DFT results

Q: What does HSE06 give for Au on Al's site in wurtzite AlN (P63mc) (charge 0, spin 1, about C1 symmetry, nucleus: Al with 4 N at 1.87 to 1.90 Å, 3.14 Å from the atom with the most spin) (remark: the isotropic part lacks core polarization)?
A: The isotropic component of the aluminum-27 hyperfine interaction is -6.25 MHz and the axial part b of the aluminum-27 hyperfine interaction (A∥ = A_iso + 2b) is 0.31 MHz.

Task: estimate the PBEsol on HSE06 geometries result for Ca on Al's site next to Si on Al's site in α-Al2O3 (R-3c) (charge -1, spin 1/2, about C1 symmetry, nucleus: Al with 6 O at 1.83 to 2.02 Å, 3.43 Å from the atom with the most spin) (remark: this charge is never the stable one; the isotropic part lacks core polarization).
Answer: isotropic component of the aluminum-27 hyperfine interaction 41.2 MHz and axial part b of the aluminum-27 hyperfine interaction (A∥ = A_iso + 2b) 1.54 MHz